| Formula | Symmetry | System | Method | Remark | Energy relative to the ordered Cm structure [meV/atom] |
|---|---|---|---|---|---|
| monoclinic In2GeSiO7 | C2/m | 0% unlike-species pairs, C2/m ordering | MS2 | doubtful: it includes the strain energy of another functional's geometry | 2.613 |
| triclinic Sc3Al2InN6 | P-1 | 36% unlike-species pairs, P-1 ordering | LAK | doubtful: it includes the strain energy of another functional's geometry | -8.299 |
| monoclinic ZnCd3S4 | Pm | 42% unlike-species pairs, P1 ordering | r²SCAN | - | -3.307 |
| triclinic Ge2BiSbTe5 | P1 | 33% unlike-species pairs, P1 ordering | LDA | doubtful: it includes the strain energy of another functional's geometry | -1.002 |
| In2GaAlN4 | P1 | P1 order with 67% unlike pairs | LDA | doubtful: it includes the strain energy of another functional's geometry | 0.107 |
| monoclinic HfTaC2 | C2/m | C2/m configuration | rSCAN | doubtful: it includes the strain energy of another functional's geometry | 3.424 |
| monoclinic GaAlAs2 | Pm | - | LDA | doubtful: it includes the strain energy of another functional's geometry | 0.420 |
| TaVMoO8 | P1 | P1 order with 80% unlike pairs | PET-OMat-S (machine-learned potential) | - | 3.043 |
| triclinic SnGe2Te3 | P1 | 56% unlike-species pairs, P1 ordering | HSE06 | doubtful: it includes the strain energy of another functional's geometry | 5.006 |
| tetragonal Sn5Ge3O8 | P4mm | 17% unlike-species pairs, P4mm ordering | rVV10 | - | 2.153 |
| InGa2AlSb4 | P1 | P1 order with 56% unlike pairs | PBEsol | - | 0.807 |
| monoclinic In5NP3As | Cc | 47% unlike-species pairs, Cc ordering | PBEsol | doubtful: it includes the strain energy of another functional's geometry | 0.045 |
| Cd2SSe | Pmc21 | - | MACE-MPA-0 (machine-learned potential) | - | -3.544 |
| triclinic GeSiN2O | P1 | 64% unlike-species pairs, P1 ordering | PBEsol+D3(BJ) | doubtful: it includes the strain energy of another functional's geometry | 5.137 |
| triclinic Ge2Sb2Te5 | P-1 | - | r2SCAN+rVV10 | doubtful: it includes the strain energy of another functional's geometry | 4.947 |
| monoclinic Zn4Te3S | Cc | 42% unlike-species pairs, P1 ordering | PBE+D3(BJ) | doubtful: it includes the strain energy of another functional's geometry | -4.278 |